1. (101) surface of α-cristobalite SiO<sub>2</sub> with 4.9 Q³ silanols/nm², band of the bend of OH bonded to Si (mixed with the Si-O stretch of OH bonded to Si; motion of the slab's own bonds; the highest in wavenumber of 3 such; one mode per cell) at the reacting site after the step Hf-O-H* + ZrCl4 → Hf-O-ZrCl3* + HCl (earlier: HfCl4 binds at O-H and loses Cl as HCl, then H2O replaces the grafted group's Cl with OH, releasing HCl (three times)), computational cell 1.6 nm² in area: rev-vdW-DF2 (remark: such values missed their lab check in r2SCAN+rVV10; the product may have lower forms) ω<sub>harm</sub> 983 cm^-1
2. otherwise hydrogen-covered silicon (110) face, band of the Ge-H stretch of GeH bonded to Ge and two Si (one mode per cell) at the reacting site after the step SiH4(g) → SiH3* + H* (at two bonded surface atoms (bare Ge and bare Ge)), computational cell 1.3 nm² in area: rev-vdW-DF2 (remark: the product may have lower forms) ω<sub>harm</sub> 1967 cm^-1
3. hydroxylated m-HfO<sub>2</sub>(-111) (2.3 terminal OH and 2.3 μ-OH per nm²), band of the O-H stretch of hydrogen-bonded OH bonded to two Hf (2 modes per cell) at the reacting site before the step O-H* + HfBr4 → O-HfBr3* + HBr, computational cell 1.3 nm² in area: rev-vdW-DF2 (remark: such values missed their lab check in r2SCAN+rVV10) harmonic band position averaged over modes with intensities as weights 2947 cm^-1
4. β-Si<sub>3</sub>N<sub>4</sub>(0001) (OH: 6.0 nm⁻², NH: 6.0 nm⁻²), band of the bend of NH bonded to two Si (mixed with the antisymmetric Si-N stretch of NH bonded to two Si; the higher in wavenumber of 2 such; 9 modes per cell), computational cell 1.5 nm² in area: rev-vdW-DF2 (remark: such values missed their lab check in r2SCAN+rVV10) harmonic band position averaged over modes with intensities as weights 1169 cm^-1
5. 4H-silicon carbide (space group P6<sub>3</sub>mc), H–Si complex (H<sub>i</sub>–Si<sub>C</sub>), 4H polytype, charge +1, Cs symmetry, local vibrational mode: the 2nd highest of 3: PBEsol at r2SCAN's lattice harmonic vibrational wavenumber 1101 cm^-1
6. hydroxylated β-Ga<sub>2</sub>O<sub>3</sub>(010) surface with 5.8 terminal and 5.8 bridging OH groups per nm², band of the O-H stretch of hydrogen-bonded OH bonded to two Ga (the 3rd highest in wavenumber of 4 such; 2 modes per cell), computational cell 1.4 nm² in area: GGA-PBEsol (remark: such values missed their lab check in r2SCAN+rVV10) harmonic band position averaged over modes with intensities as weights 2926 cm^-1
7. α-Al2O3 (space group R-3c), Hf on Al's site next to interstitial H, charge 0, C3 symmetry, local vibrational mode: the highest of 2, mainly a stretch of Hf-H: HSE06 at r2SCAN's lattice harmonic vibrational wavenumber 2341 cm^-1
8. AlN(10-10) surface with each top-layer Al capped by one NH<sub>2</sub> and each top-layer N by one H, loss peak (mostly the antisymmetric N-H stretch of weakly hydrogen-bonded NH2 bonded to Al) in the infrared difference spectrum (after less before, reacting groups only, field normal to the surface, 20 cm-1 line width) of the step N-H* + HfCl4 → N-HfCl3* + HCl, computational cell 0.9 nm² in area: r2SCAN+rVV10 (remark: noisy force constants; the product may have lower forms) ω<sub>harm</sub> 3556 cm^-1